Simulation summary

Q: What does r²SCAN+D3(BJ) give for Pd2GeO6 (C2/m)?
A: The direction-averaged hole mass mh (harmonic mean) is 2.472 m_0.

Q: What does r2SCAN give for Si substituting for Ga in AgCu2GaS4 (I-42m) (1 in 4)?
A: The ΔE_sub is -0.36 eV.

Task: estimate the r2SCAN result for the point defect Al_Si (next to 2 Ge and 2 Si) in Ge3Si5 (P-4m2) (1 in every 20 substituted).
Answer: ΔE_sub 0.61 eV

Q: What does MACE-MPA-0+D3(BJ) (machine-learned potential) give for the point defect Al_Sn (site 2 of 5) in Sn7ZnO8 (Amm2) (1 in every 14 substituted)?
A: The ΔE_sub is -2.01 eV.

Q: What does HISS+SOC give for a (11-20)-oriented TiTaZnC surface (R3m) (4.6-Å-thick slab)?
A: The work function is 3.60 eV.

Q: What does HSE06 give for the point defect Ag_Cu in CuAl7 (P4/mmm) (1 in every 8 substituted)?
A: The ΔE_sub is 0.37 eV.

Q: What does PBEsol give for Fe7Ni3 (C2/m)?
A: The a-axis lattice constant is 12.78 Å, the b is 3.454 Å, the unit-cell parameter c is 4.979 Å, the ρ_calc is 8.730 g/cm3, the average nearest-neighbor distance is 2.443 Å and the lattice angle β of the conventional cell is 101.0 degrees.

Task: estimate the r2SCAN result for Ba4Mg4AsP3O2 (Amm2).
Answer: formation energy -1.62 eV atom⁻¹

Task: estimate the MACE-MPA-0 (machine-learned potential) result for Bi4TeS5 (Pmn2_1) (remark: doubtful: it includes the strain energy of another functional's geometry).
Answer: formation energy -0.30 eV atom⁻¹

Q: What does PBEsol give for a (100)-oriented NiZrP2 surface (P4/nmm) (7.2-Å-thick slab)?
A: The electronic density of states near the Fermi level (within about 0.2 eV) is 0.661 states/eV per atom.

Q: What does optB88-vdW give for a (100)-oriented YPt5Al2 surface (I4/mmm) (4.1-Å-thick slab) (remark: doubtful: it includes the strain energy of another functional's geometry)?
A: The surface energy σ is 1.76 J m⁻².

Q: What does r2SCAN give for the point defect Nb_Ti in TiMoMn4 (F-43m) (1 in every 4 substituted)?
A: The electronic density of states near the Fermi level (within about 0.4 eV) is 1.335 states/eV per atom.